With LAK on r2SCAN geometries, we obtain for an O vacancy (charge +1; the missing O was bonded to 1 In, 1 Ga and 2 Zn; nearest metals Ga at 1.8 Å, In at 2.1 Å, Zn at 2.3 Å, Zn at 2.5 Å and In at 3.6 Å) in amorphous InGaZnO4 generated with a cooling rate of 270 K/ps (remark: not checked against measurements; a learned potential made the glass; this form is never the stable one in HSE06) a standard deviation of the whole ESR pattern from In, Ga and H hyperfine splittings of 83.8 mT, a standard deviation of the whole ESR pattern from In, Ga and H hyperfine splittings (without the nucleus that adds most) of 57.1 mT and a participation ratio of the spin (as a share of a cell of about 170 atoms) of 0.056.
With HSE06 on r2SCAN geometries, we obtain for an O vacancy holding one H (charge 0; as H on metal; the missing O was bonded to 2 Ga and 2 Zn; nearest metals Zn at 1.9 Å, Ga at 2.1 Å, Ga at 2.1 Å, Zn at 2.3 Å and Zn at 3.2 Å) in amorphous GaZnO_x (Ga/Zn = 1/1) (remark: not checked against measurements; a learned potential made the glass; this form is never the stable one in HSE06) a standard deviation of the whole ESR pattern from In, Ga and H hyperfine splittings of 17.9 mT, a standard deviation of the whole ESR pattern from In, Ga and H hyperfine splittings (without the nucleus that adds most) of 2.0 mT and a participation ratio of the spin (as a share of a cell of about 160 atoms) of 0.038.